rhombohedral C (R-3m, #166); DFT (r2SCAN) (remark: doubtful: it includes the strain energy of another functional's geometry); relative energy E_rel (reference: P63/mmc structure): 1.65 meV atom⁻¹